We ran LDA on perovskite-type SrZrO3 in which tin replaces 2 of the zirconium atoms in 8 formula units (single SQS, zero stress, space group P21/m, pseudocubic axes a ≤ b ≤ c) (remark: the same calculation in r2SCAN+rVV10 missed its lab check) and found that its soft-mode frequency along a is 120 cm-1, its soft-mode frequency along b is 152 cm-1, its soft-mode frequency along c is 152 cm-1, its soft-mode share of the ionic permittivity along a is 0.18, its soft-mode share of the ionic permittivity along b is 0.11 and its soft-mode share of the ionic permittivity along c is 0.14. When Ba-doped rock-salt CaO (4 Ba replacing Ca in 16 formula units) (one SQS realization, zero-stress geometry, s.g. P1, a ≤ b ≤ c in pseudocubic notation) is calculated with r2SCAN+rVV10 (remark: this method missed its lab check), the soft-mode frequency along a is 139 cm-1, the soft-mode frequency along b is 107 cm-1, the soft-mode frequency along c is 146 cm-1, the soft-mode share of the ionic permittivity along a is 0.14, the soft-mode share of the ionic permittivity along b is 0.11 and the soft-mode share of the ionic permittivity along c is 0.21. When perovskite SrZrO3 with 1 Cd for Sr in 8 formula units (stress-free, space group Pm, pseudocubic axes a ≤ b ≤ c) is calculated with LDA (remark: the same calculation in r2SCAN+rVV10 missed its lab check; the cell is polar, so this may be a frozen ferroelectric's response), the soft-mode frequency along a is 153 cm-1, the soft-mode frequency along b is 216 cm-1, the soft-mode frequency along c is 219 cm-1, the soft-mode share of the ionic permittivity along a is 0.11, the soft-mode share of the ionic permittivity along b is 0.28 and the soft-mode share of the ionic permittivity along c is 0.20. When perovskite SrZrO3 with 1 Zr vacancy and 2 O vacancies in 8 formula units (lowest arrangement found, stress-free, space group P1, pseudocubic axes a ≤ b ≤ c) is calculated with r2SCAN+rVV10 (remark: this method missed its lab check; the perovskite cell is partly reconstructed), the soft-mode frequency along a is 233 cm-1, the soft-mode frequency along b is 225 cm-1, the soft-mode frequency along c is 215 cm-1, the soft-mode share of the ionic permittivity along a is 0.15, the soft-mode share of the ionic permittivity along b is 0.13 and the soft-mode share of the ionic permittivity along c is 0.16. We ran LDA on Sc/Cl co-substituted rutile TiO2 (1 Ti-site Sc and 1 O-site Cl per 16 f.u.) (lowest in energy of the arrangements tried, relaxed to σ_ij = 0, Cm space group, indexed on the ideal rutile cell with a ≤ b) (remark: the same calculation in r2SCAN+rVV10 missed its lab check; the rutile cell can't hold a distortion that may lower it; the cell is polar, so this may be a frozen ferroelectric's response; undoped rutile TiO2 comes out much too soft) and found that its soft-mode frequency along a is 77 cm-1, its soft-mode frequency along b is 77 cm-1, its soft-mode frequency along c is 74 cm-1, its soft-mode share of the ionic permittivity along a is 0.14, its soft-mode share of the ionic permittivity along b is 0.14 and its soft-mode share of the ionic permittivity along c is 0.41. When perovskite-phase NaTaO3 ((110) film at +2% biaxial strain, space group Pna21, pseudocubic axes a ≤ b) is calculated with LDA (remark: the same calculation in r2SCAN+rVV10 missed its lab check; functionals disagree on how polar it is; the cell is polar, so this may be a frozen ferroelectric's response; r2SCAN+rVV10 missed a lab check of how strain shifts anatase's soft mode; the soft mode is very sensitive to the pseudopotentials), the soft-mode frequency along a is 93 cm-1, the soft-mode frequency along b is 93 cm-1, the soft-mode frequency along c is 39 cm-1, the soft-mode share of the ionic permittivity along a is 0.24, the soft-mode share of the ionic permittivity along b is 0.24 and the soft-mode share of the ionic permittivity along c is 0.97. When perovskite SrZrO3 with 1 Y for Zr and 1 F for O in 8 formula units (lowest arrangement found, stress-free, space group P1, pseudocubic axes a ≤ b ≤ c) is calculated with LDA (remark: the same calculation in r2SCAN+rVV10 missed its lab check; the cell is polar, so this may be a frozen ferroelectric's response), the soft-mode frequency along a is 113 cm-1, the soft-mode frequency along b is 155 cm-1, the soft-mode frequency along c is 213 cm-1, the soft-mode share of the ionic permittivity along a is 0.13, the soft-mode share of the ionic permittivity along b is 0.11 and the soft-mode share of the ionic permittivity along c is 0.18. We ran GGA-PBEsol on Ba-doped rock-salt SrO (4 Ba replacing Sr in 16 formula units) (one SQS realization, zero-stress geometry, s.g. P1, a ≤ b ≤ c in pseudocubic notation) (remark: the same calculation in r2SCAN+rVV10 missed its lab check) and found that its soft-mode frequency along a is 75 cm-1, its soft-mode frequency along b is 143 cm-1, its soft-mode frequency along c is 143 cm-1, its soft-mode share of the ionic permittivity along a is 0.10, its soft-mode share of the ionic permittivity along b is 0.18 and its soft-mode share of the ionic permittivity along c is 0.46. We ran LDA on B/F co-substituted rutile TiO2 (1 Ti-site B and 1 O-site F per 16 f.u.) (lowest-energy arrangement identified, zero stress, space group P1, ideal rutile cell setting with a ≤ b) (remark: the same calculation in r2SCAN+rVV10 missed its lab check; the rutile cell can't hold a distortion that may lower it; the cell is polar, so this may be a frozen ferroelectric's response; undoped rutile TiO2 comes out much too soft) and found that its soft-mode frequency along a is 82 cm-1, its soft-mode frequency along b is 156 cm-1, its soft-mode frequency along c is 92 cm-1, its soft-mode share of the ionic permittivity along a is 0.16, its soft-mode share of the ionic permittivity along b is 0.16 and its soft-mode share of the ionic permittivity along c is 0.20. We ran r2SCAN+rVV10 on perovskite-type SrHfO3 in which tin replaces 4 of the hafnium atoms in 8 formula units (single SQS, zero stress, space group P-1, pseudocubic axes a ≤ b ≤ c) (remark: this method missed its lab check) and found that its soft-mode frequency along a is 142 cm-1, its soft-mode frequency along b is 268 cm-1, its soft-mode frequency along c is 268 cm-1, its soft-mode share of the ionic permittivity along a is 0.13, its soft-mode share of the ionic permittivity along b is 0.11 and its soft-mode share of the ionic permittivity along c is 0.14. We ran LDA on Ruddlesden-Popper Sr5Ti4O13 with 1 Zr for Ti in 2 formula units (stress-free, space group C2, the ideal Ruddlesden-Popper cell's axes a ≤ b) (remark: the same calculation in r2SCAN+rVV10 missed its lab check; functionals disagree on whether it's polar) and found that its soft-mode frequency along a is 40 cm-1, its soft-mode frequency along b is 76 cm-1, its soft-mode frequency along c is 231 cm-1, its soft-mode share of the ionic permittivity along a is 0.11, its soft-mode share of the ionic permittivity along b is 0.17 and its soft-mode share of the ionic permittivity along c is 0.27. When (Nd, Al) co-substituted perovskite SrTiO3 (6 Nd on Sr sites and 6 Al on Ti sites per 8 formula units) (one quasi-random cell, stress-free, space group Amm2, pseudocubic axes a ≤ b ≤ c) is calculated with r2SCAN+rVV10 (remark: this method missed its lab check; omits the quantum motion that keeps real SrTiO3 non-polar), the soft-mode frequency along a is 175 cm-1, the soft-mode frequency along b is 160 cm-1, the soft-mode frequency along c is 160 cm-1, the soft-mode share of the ionic permittivity along a is 0.31, the soft-mode share of the ionic permittivity along b is 0.23 and the soft-mode share of the ionic permittivity along c is 0.23. We ran LDA on a (001)-oriented CaTiO3/CaZrO3 perovskite superlattice (alternating slabs 1 and 1 cation planes thick, cell and ions relaxed without stress, sp. gr. P21, pseudocubic axes ordered a ≤ b) (remark: the same calculation in r2SCAN+rVV10 missed its lab check; the cell is polar, so this may be a frozen ferroelectric's response) and found that its soft-mode frequency along a is 68 cm-1, its soft-mode frequency along b is 129 cm-1, its soft-mode frequency along c is 184 cm-1, its soft-mode share of the ionic permittivity along a is 0.14, its soft-mode share of the ionic permittivity along b is 0.10 and its soft-mode share of the ionic permittivity along c is 0.14. When perovskite SrZrO3 with 1 substitutional Ga_Zr and 1 interstitial H in 8 formula units (minimum-energy configuration among those sampled, fully optimized, P1 symmetry, a ≤ b ≤ c in pseudocubic notation) is calculated with GGA-PBEsol (remark: the same calculation in r2SCAN+rVV10 missed its lab check; the cell is polar, so this may be a frozen ferroelectric's response), the soft-mode frequency along a is 197 cm-1, the soft-mode frequency along b is 194 cm-1, the soft-mode frequency along c is 116 cm-1, the soft-mode share of the ionic permittivity along a is 0.11, the soft-mode share of the ionic permittivity along b is 0.15 and the soft-mode share of the ionic permittivity along c is 0.11. When TiO2 (rutile, 12 f.u.) with B-for-Ti substitution (×3) and interstitial B (×1) (lowest-energy arrangement identified, zero stress, space group P1, ideal rutile cell setting with a ≤ b) is calculated with LDA (remark: the same calculation in r2SCAN+rVV10 missed its lab check; the rutile cell is partly reconstructed; the rutile cell can't hold a distortion that may lower it; the cell is polar, so this may be a frozen ferroelectric's response; undoped rutile TiO2 comes out much too soft), the soft-mode frequency along a is 124 cm-1, the soft-mode frequency along b is 140 cm-1, the soft-mode frequency along c is 327 cm-1, the soft-mode share of the ionic permittivity along a is 0.26, the soft-mode share of the ionic permittivity along b is 0.20 and the soft-mode share of the ionic permittivity along c is 0.13. When perovskite SrZrO3 with 2 substitutional Gd_Sr and 1 V_Sr in 8 formula units (most stable configuration found, stress-free, Pm symmetry, pseudocubic setting (a ≤ b ≤ c)) is calculated with GGA-PBEsol (remark: the same calculation in r2SCAN+rVV10 missed its lab check; the cell is polar, so this may be a frozen ferroelectric's response), the soft-mode frequency along a is 82 cm-1, the soft-mode frequency along b is 201 cm-1, the soft-mode frequency along c is 199 cm-1, the soft-mode share of the ionic permittivity along a is 0.22, the soft-mode share of the ionic permittivity along b is 0.11 and the soft-mode share of the ionic permittivity along c is 0.11.